formula, space group, functional, E_surf [J m⁻²]
Cu2GaAlSe2S2(001) surface, C2, DFT-r2SCAN, 0.50